Calculated properties

crystal & symmetry & system & theory & remark & result \\
\hline
Bi$_2$NiRb$_2$ & No. 63 & - & PET-OMat-S+D3(BJ) (machine-learned potential) & - & shear modulus (Hill average) 9.74 GPa; Young's modulus (Hill average) 23.97 GPa; highest zone-centre vibration of the computed cell 238.0 cm⁻¹; Poisson's ratio (Hill average) 0.231; longitudinal speed of sound in a polycrystal 2.087 km/s; transverse speed of sound in a polycrystal 1.235 km/s \\
GaNi$_2$Ca & No. 194 & - & r²SCAN & - & volume 18 Å³/atom \\
Pt$_4$MoHfSi$_6$ & No. 6 & neutral O$_{\mathrm{i}}$, 24-atom host supercell, chemical potentials taken from the elemental phases & HSE06 & doubtful: it includes the strain energy of another functional's geometry & formation energy -1.6 eV \\
fergusonite YNbO4 & C2/c & Mo substituting for Y, 1 in 4 & r²SCAN & - & lattice constant a 7.012 Å; lattice constant b 10.99 Å; lattice constant c 5.012 Å; mean distance from the doped site to its 8 nearest neighbours 2.350 Å; change in volume per atom -1.717 % \\
ZnSr$_2$NP & No. 11 & - & mBEEF & - & formation energy -0.9 eV/atom \\
Zn$_4$Cd$_2$MgS$_7$ & No. 8 & Cl$_{\mathrm{S}}$ (site 6 of 7), 1-in-14 replacement & PET-OMat-S+D3(BJ) (machine-learned potential) & - & substitution energy 0.4 eV \\
Ti$_4$HfC$_2$N$_3$ & No. 160 & neutral V$_{\mathrm{Ti}}$ (site 4 of 4), 40-atom supercell & HSE06 & - & density of states within about 0.4 eV of the Fermi level 0.215 states/eV per atom \\
AlScCl$_6$ & No. 146 & - & LAK & - & electron effective mass 2.35 m_e \\
Cd4Zn2S5Te & Cm & neutral Te-on-Cd antisite (site 3 of 4), 24-atom cell & BLYP & - & calculated widest gap near the Fermi level 0.281 eV; calculated gap between filled and empty levels 0.281 eV \\
IrBa$_2$O$_4$ & No. 139 & (001) facet, 13.2 Å slab & TM & - & work function 2.1 eV \\
YSc2Sb3 & I4/mmm & (100) surface, 4.2 Å film & HSE06 & - & ionization potential 4.8 eV \\
Al$_3$PtCa & No. 42 & - & BLYP & - & volume 21 Å³/atom \\
RhFeSrAs$_2$ & No. 119 & - & r²SCAN & - & density of states within about 0.2 eV of the Fermi level 0.412 states/eV per atom \\
La2S3 & C2/m & neutral S vacancy (site 2 of 2), 30-atom cell, La-rich & PET-OMat-S (machine-learned potential) & - & formation energy 0.5 eV \\
Ta8Nb & I4/mmm & (110) surface, 7.0 Å film & r2SCAN+SOC & doubtful: it includes the strain energy of another functional's geometry & surface energy 2.6 J/m2 \\
HfTi3C2N2 & R-3m & neutral Hf-on-Ti antisite (next to 3 C and 3 N), 32-atom cell, from the pure elements & GGA-PBEsol & - & formation energy 0.1 eV \\
LaIrRhSnP & P4/nmm & (100) surface, 6.2 Å film & PBEsol+DMFT & - & largest lasting moment of a d shell in the paramagnet 0.058 μB; largest instantaneous moment of a d shell 1.179 μB; mass enhancement of the quasiparticles 1.044 \\
NaGaAs & C2/m & (001) surface, 21.3 Å film & HSE06 & - & calculated smallest direct gap 1.135 eV \\
AgAu$_3$ & No. 139 & - & EAM (force field) & - & volume 17 Å³/atom \\
CuNi$_3$ & No. 166 & (11$\bar{2}$0) facet, 4.9 Å slab & BEEF-vdW & - & work function 4.6 eV \\
ordered Ti$_5$Ge$_{1.5}$Si$_{1.5}$ & No. 189 & Al$_{\mathrm{Si}}$, 1-in-6 replacement & LDA & doubtful: it includes the strain energy of another functional's geometry & substitution energy 1.4 eV \\
Ag$_5$Sc & No. 123 & Zn$_{\mathrm{Ag}}$ (next to 9 Ag and 1 Sc), 1-in-20 replacement & r²SCAN & - & density of states within about 0.4 eV of the Fermi level 0.409 states/eV per atom \\
Ga$_3$In$_4$Sb$_7$ & No. 8 & neutral Sb$_{\mathrm{Ga}}$ (site 1 of 3), 42-atom host supercell, chemical potentials taken from the elemental phases & LDA & doubtful: it includes the strain energy of another functional's geometry & formation energy 1.1 eV \\
O3-CoNaO$_2$ & No. 166 & (11$\bar{2}$0) facet, 4.3 Å slab & HSE06 & doubtful & electron affinity 2.9 eV \\
ordered PbS$_{0.6}$Te$_{0.4}$ & No. 166 & - & rSCAN & doubtful & electron effective mass 0.18 m_e \\
NbV2W9 & Immm & - & HSEsol & - & calculated band gap 0.0 eV \\
Pd$_3$ScCa$_2$As$_4$ & No. 115 & neutral V$_{\mathrm{Pd}}$ (8-fold site), 40-atom host supercell, chemical potentials taken from the elemental phases & r2SCAN+SOC & doubtful: it includes the strain energy of another functional's geometry & formation energy 1.4 eV \\
GaCu$_2$BSeS$_3$ & No. 9 & - & GGA-PBEsol & - & volume 17 Å³/atom \\
HfZr3N2 & Amm2 & - & GGA-PBEsol & - & lowest optical phonon at the zone centre (negative if imaginary) 40.99 cm⁻¹ \\
TiLiNO & No. 59 & neutral Ti$_{\mathrm{Li}}$, 32-atom supercell & GGA-PBEsol & - & calculated widest gap near the Fermi level 0.577 eV; calculated gap between filled and empty levels 0.000 eV \\
Ta4V9 & R-3m & Mn substituting for V (6-fold site), 1 in 36 & HSE06 & doubtful: the cell isn't fully relaxed & density of states within about 0.4 eV of the Fermi level 0.710 states/eV per atom \\
CoTiGe$_2$ & No. 129 & (100) facet, 5.5 Å slab & LDA & - & work function 4.5 eV \\